Calculated properties

| compound | system | method | remark | result |
|---|---|---|---|---|
| bare Ru(0001) | surface Ru atom (bonded to 9 Ru, and to 2 C of the adsorbate; 0.1 Å above the adsorbate-free surface's top heavy atom) beside intact adsorbed imidazole, coverage 0.99 per nm² | r2SCAN ΔSCF on r2SCAN+rVV10 geometries | its lab check passed, but had no case like this | Ru 3d5/2 core-level binding energy (CLBE, Fermi-level reference, aligned to one measured peak) 279.67 eV; Ru 3d5/2 core-level shift with respect to the substrate line -0.32 eV; initial-state contribution to the substrate-referenced ruthenium 3d5/2 binding-energy shift -0.37 eV; Ru 3d5/2 final-state shift vs. the substrate line 0.05 eV |
| bare RuAl(110) | surface Ru atom (bonded to 6 Al and 4 Ru, and to Ti of the adsorbate; 0.2 Å below the adsorbate-free surface's top heavy atom) beside intact adsorbed TiCl4, coverage 1.00 per nm² | RPBE ΔSCF on r2SCAN+rVV10 geometries | its lab check passed, but had no case like this; partly dissociated, with a bond stretched by over 18%; its calibration, in a metal, may not carry over; at best metastable, as a reacted form is lower | Ru 3d5/2 core-level binding energy (CLBE, Fermi-level reference, aligned to one measured peak) 279.15 eV |